DFT results

Within rev-vdW-DF2, a (1 0 0) slab of yttrium nickel borocarbide (YNi$_{2}$B$_{2}$C) (I4/mmm, No. 139) (7.0 Å film) (remark: doubtful: it includes the strain energy of another functional's geometry) is found to have a surface formation energy of 2.49 J/m^2.

Within vdW-DF-C09, In at the Mo position ($\mathrm{In_{Mo}}$) (site 2 of 2) in ZrNbMo$_{2}$S$_{8}$ (P3m1, No. 156) (1 in 6) (remark: doubtful: it includes the strain energy of another functional's geometry) is found to have a substitution energy of 4.04 eV.